{"formula": "wurtzite ZnO with Na on 16.7% of the cation sites and B on 16.7% of the cation sites", "case": "stress-free, one quasi-random Zn32Na8B8O48 cell", "xc": "r2SCAN+rVV10", "density [g/cm³]": 4.791, "effective polar phonon frequency (perpendicular to c) [cm-1]": 371, "effective polar phonon frequency (along c) [cm-1]": 382}